{"compound": "IrSi2", "system": "(111) film, ~10 Å thick", "method": "r2SCAN", "vacuum work function [eV]": 5.20}
{"compound": "hexagonal LiCaP", "space_group": "P-62m, no. 189", "method": "PBEsol", "lattice parameter a [Å]": 6.903, "unit-cell edge length c [Å]": 4.104, "crystal density [g/cc]": 2.294, "mean nearest-neighbour (NN) spacing [Å]": 2.735, "closest atom–atom distance [Å]": 2.621}
{"compound": "hexagonal Ta2NbN3", "space_group": "P-62m, no. 189", "system": "Sb at the Nb position, on 1 of 6 sublattice sites", "method": "PBEsol", "energy of substitution [eV]": 6.65}
{"compound": "monoclinic dicopper tin trisulfide (0 1 0) surface", "system": "film 11.4 angstroms in thickness", "method": "HSE06", "calculated direct gap Eg,dir [eV]": 0.967}
{"compound": "tetragonal lanthanum niobate (0 0 1) surface", "system": "film 11.7 angstroms in thickness", "method": "PBE", "specific surface energy [J m⁻²]": 0.62}
{"compound": "lead(II) selenide", "system": "sheet", "method": "r2SCAN", "average electron effective mass [m₀]": 0.14}
{"compound": "rhombohedral NbSTe", "space_group": "R3m, no. 160", "system": "sheet, layer count 4", "method": "optB86b-vdW", "DOS within ~0.2 eV of EF [states/eV per atom]": 1.013}
{"compound": "α-quartz SiO2", "space_group": "P3121", "system": "(0001) surface, 12.9 Å film", "method": "PBE", "specific surface energy [J m⁻²]": 2.22, "expt.": "SiO2 (quartz, P3121): mean surface energy = 0.78 J/m² (powder)"}